Simulation summary

A (110) slab of C15 Os2La was studied in DFT (r2SCAN), where its surface energy equals 1.58 J/m².
Within DFT-PBEsol, Ag on 3-plane MgS on GaAs(110) is found to have a log10 of the mid-gap state density of 12.52 per eV and cm² and a work of separation of 1.21 J/m².
Within r²SCAN, MoSe2, doped with 10^20.3 cm⁻³ Nb, grown at 700 °C with anion share 0.85 is found to have a log10 of the hole concentration in cm⁻³ of 20.30, an acceptor level EA of 0.0840 eV and a solute supersaturation Δμ of -0.113 eV.
Within hybrid DFT (HSE06), ScBi2O4Br (P4/mmm) is found to have a theoretical minimum vertical gap between the valence and conduction bands of 2.92 eV.
LaLuSe3 (Cmcm) was studied in DFT (r2SCAN), where its net magnetization equals 0.00 μ_B/atom.
orthorhombic antiperovskite Ca3AsN was studied in hybrid DFT (HSE06), where its theoretical bandgap equals 1.68 eV.
A (10-10) slab of Pd6SiSb2 (P-62m) was studied in PET-MAD, on a structure that it relaxed and DFT didn't, where its hydrogen adatom adsorption energy Ead predicted by an ML potential on its own relaxed structure equals -0.26 eV, its sulfur adatom adsorption energy Ead predicted by an ML potential on its own relaxed structure equals -0.94 eV and its MLIP adsorption energy difference (H minus S) at MLIP-optimized geometries equals 0.68 eV.
A (100) slab of Al12Mn (Im-3) was studied in DFT (r2SCAN), where its surface energy equals 1.21 J/m².